Calculations on Ru4Li3NaO8 (space group C2/m, monoclinic) with PBEsol+DMFT yield a highest long-lived on-site d-electron moment in the paramagnetic (PM) phase of 0.396 Bohr magnetons, a maximum short-time (τ = 0) d-shell moment of 1.440 Bohr magnetons and a quasiparticle mass enhancement of 1.428.

With PBEsol+DMFT, we obtain for a (001) film of Rh3Ni4 (about 12 Å thick ({100} on the underlying cubic axes), with Co for the outermost Rh) a highest long-lived on-site d-electron moment in the paramagnetic (PM) phase of 1.781 Bohr magnetons and a maximum short-time (τ = 0) d-shell moment of 1.930 Bohr magnetons.

With PBEsol+DMFT, we obtain for CsTiTe2 (space group C2/c) a highest long-lived on-site d-electron moment in the paramagnetic (PM) phase of 0.788 Bohr magnetons and a maximum short-time (τ = 0) d-shell moment of 1.655 Bohr magnetons.

Calculations on a (110) slab of Pt4V (space group I4/m, tetragonal) (film 4.3 angstroms in thickness) with PBEsol+DMFT yield a highest long-lived on-site d-electron moment in the paramagnetic (PM) phase of 0.589 Bohr magnetons, a maximum short-time (τ = 0) d-shell moment of 1.938 Bohr magnetons and a quasiparticle mass enhancement of 1.172.